r2SCAN with HSE06 band edges gives a Zn-for-Ga substitution (Zn_Ga) in orthorhombic Ga2S3 [Imm2] (in the growth regime where the defect forms most readily) (remark: further charges may be stable) a formation energy with Fermi level at valence band top (charge 0) of 0.64 eV and a formation energy with Fermi level at valence band top (charge -1) of 1.46 eV.
r2SCAN with HSE06 band edges gives an O monovacancy (V_O) in cubic antiperovskite Ca3GeO [Pm-3m] (in the growth regime where the defect forms most readily) (remark: further charges may be stable) a formation energy with Fermi level at valence band top (charge +1) of 0.98 eV and a formation energy with Fermi level at valence band top (charge 0) of 0.89 eV.
r2SCAN+rVV10 with HSE06 band edges gives a Te monovacancy (V_Te) in orthorhombic Cd4Te3Se [Pmm2] (Wyckoff position 1c at (0.5, 0, 0.26), growth conditions giving the defect its lowest formation energy) (remark: further charges may be stable) a formation energy with Fermi level at valence band top (charge +2) of 0.10 eV, a formation energy with Fermi level at valence band top (charge +1) of 1.35 eV and a formation energy with Fermi level at valence band top (charge 0) of 1.62 eV.
r2SCAN+rVV10 with HSE06 band edges predicts that an O-for-Sb substitution (O_Sb) in rhombohedral CdGaSbS [R3m] (in the growth regime where the defect forms most readily) has a formation energy with Fermi level at valence band top (charge +1) of 1.79 eV, a formation energy with Fermi level at valence band top (charge 0) of 2.66 eV and a formation energy with Fermi level at valence band top (charge -1) of 3.29 eV.